Computed values

cubic AuZn5 (F-43m)
functional: HSE06
remark: doubtful: it includes the strain energy of another functional's geometry
energy relative to the Cmmm phase: 64.12 meV/atom